- HfC(100)/Au(111) interface, lattice match 3: r2SCAN+rVV10 work of separation per unit area 1.93 J/m2, shortest distance across the interface 2.25 Å, contact potential difference -1.02 eV
- MnS(100)/SnO2(100) interface: r2SCAN+rVV10 work of separation per unit area 0.576 J/m2, shortest distance across the interface 2.11 Å, interfacial dipole -0.956 eV
- Pm-3m TmIn3(110) on Fm-3m ScAs(100): r2SCAN+rVV10 work of separation per unit area 1.29 J/m2, shortest distance across the interface 2.76 Å, contact potential difference -0.709 eV
- I-42m Cu2CdSiTe4(001) on I-42m Cu2HgSiTe4(001): r2SCAN+rVV10 work of separation per unit area 0.902 J/m2, shortest distance across the interface 2.56 Å, interfacial dipole -0.00620 eV
- GeSb2Te4(0001)/MgCl2(0001) interface: r2SCAN+rVV10 work of separation per unit area 0.182 J/m2, shortest distance across the interface 3.71 Å, interfacial dipole 0.0593 eV
- TaSi2(10-11)/Y2BiO2(101) interface: r2SCAN+rVV10 work of separation per unit area 1.33 J/m2, shortest distance across the interface 1.69 Å, contact potential difference 2.60 eV
- Li(100)/ZrN(100) interface: r2SCAN+rVV10 work of separation per unit area 1.50 J/m2, shortest distance across the interface 1.98 Å, contact potential difference 0.903 eV
- InN(0001)A/PtS2(0001) interface: r2SCAN+rVV10 work of separation per unit area 1.13 J/m2, shortest distance across the interface 1.58 Å
- Fm-3m CaO(100) on Ia-3 Sc2O3(100): r2SCAN+rVV10 work of separation per unit area 1.36 J/m2, shortest distance across the interface 1.98 Å, interfacial dipole -0.116 eV
- TiSi2(001) (Cmcm)/InGaZnO4(11-20) interface: r2SCAN+rVV10 (remark: this method failed a lab check: work of separation) work of separation per unit area 1.60 J/m2
- Sn-terminated CaSnO3(010)/Ir(111) interface: r2SCAN+rVV10 (remark: this method failed a lab check: a work of adhesion's change between two substrates) interface separation energy 2.24 J/m2, work of adhesion (lesser of the work of separation and twice the metal surface energy) 2.24 J/m2, Young contact angle θY 103 deg
- Pnma CaH2(100) on I-42d CuInSe2(110): r2SCAN+rVV10 work of separation per unit area 0.834 J/m2, shortest distance across the interface 1.60 Å, interfacial dipole -0.866 eV
- V(100)/orthorhombic SrZrO3(010) interface: r2SCAN+rVV10 (remark: this method failed a lab check: work of separation) work of separation per unit area 2.64 J/m2
- DyH2(111)/Si(110) interface, lattice match 2: r2SCAN+rVV10 (remark: this method failed a lab check: work of separation) work of separation per unit area 2.29 J/m2
- Ca4Sb2O(001)/LiC(101) interface: r2SCAN+rVV10 work of separation per unit area 0.436 J/m2, shortest distance across the interface 2.72 Å, interfacial dipole 0.632 eV
- ThOS(001)/tetragonal BaTiO3(100) interface: r2SCAN+rVV10 work of separation per unit area 0.926 J/m2, shortest distance across the interface 2.58 Å, interfacial dipole -0.711 eV
- P21/c Ca3WO6(10-1) on Ia-3 La2O3(110): r2SCAN+rVV10 work of separation per unit area 1.51 J/m2, shortest distance across the interface 1.93 Å, interfacial dipole 1.83 eV
- SrN2O6(111)/Cu2O(111) interface, lattice match 2: r2SCAN+rVV10 work of separation per unit area 0.712 J/m2, shortest distance across the interface 1.87 Å, interfacial dipole -0.00494 eV
- WSi2(001)/TiSi2(010) (Cmcm) interface: r2SCAN+rVV10 work of separation per unit area 3.44 J/m2, shortest distance across the interface 2.36 Å, contact potential difference 0.838 eV
- TiSe2(0001)/Cu2GeS3(010) interface: r2SCAN+rVV10 (remark: this method failed a lab check: work of separation) work of separation per unit area 0.229 J/m2
- YSb(100)/cubic ZrO2(111) interface: r2SCAN+rVV10 (remark: this method failed a lab check: work of separation) work of separation per unit area 0.899 J/m2
- SrHfO3(001)/V(110) interface: r2SCAN+rVV10 (remark: this method failed a lab check: a work of adhesion's change between two substrates) interface separation energy 2.46 J/m2, work of adhesion (lesser of the work of separation and twice the metal surface energy) 2.46 J/m2, Young contact angle θY 99.2 deg
- AlInN2(100) [wurtzite (11-20)]/CaBr2(110) interface: r2SCAN+rVV10 work of separation per unit area 0.752 J/m2, shortest distance across the interface 2.41 Å, interfacial dipole -0.239 eV
- ThN(111)/Co2MnSn(111) interface: r2SCAN+rVV10 work of separation per unit area 4.07 J/m2, shortest distance across the interface 2.24 Å, contact potential difference -0.418 eV